Computed values

formula & case & functional & remark & result \\
\hline
splitting of OCHC(C)CHO* into co-products CCCHO* and HCO* on the (100) face of iridium & - & harmonic transition-state theory on optB88-vdW//rev-vdW-DF2 & the same calculation in rev-vdW-DF2 missed its lab check on barriers & log10 of the forward rate constant in s⁻¹ (200 °C) 1.6; log10 of the forward rate constant in s⁻¹ (300 °C) 3.5; log10 of the forward rate constant in s⁻¹ (400 °C) 4.9; log10 of the backward rate constant in s⁻¹ (300 °C, per site at unit coverages) 3.3 \\
reaction Ru(EtCp)(dmpd)* → Ru(dmpd)* + (EtCp)* on Ru(10-15) precovered with 5.9 CO per nm² & 1.69 nm² cell, dmpd: 2,4-dimethylpentadienyl & harmonic transition-state theory on rev-vdW-DF2 & this method missed its lab check on clean surfaces' barriers; no saddle was found on the path; may be too fast, as any rise to the separated fragments isn't counted & log10 of the forward rate constant in s⁻¹ (200 °C) 11.2; log10 of the forward rate constant in s⁻¹ (300 °C) 11.8; log10 of the forward rate constant in s⁻¹ (400 °C) 12.3 \\
reaction chd* → cyclo[CH2CHCHCHCHCH]* + H* on Rh(111) precovered with 1.9 (EtCp) per nm² & 1.57 nm² cell, chd: 1,3-cyclohexadiene & harmonic transition-state theory on r2SCAN+rVV10//rev-vdW-DF2 & the same calculation in rev-vdW-DF2 missed its lab check on clean surfaces' barriers; the slab's lower magnetic state isn't used; may be too fast, as any rise to the separated fragments isn't counted & log10 of the forward rate constant in s⁻¹ (200 °C) 11.0; log10 of the forward rate constant in s⁻¹ (300 °C) 11.4; log10 of the forward rate constant in s⁻¹ (400 °C) 11.7 \\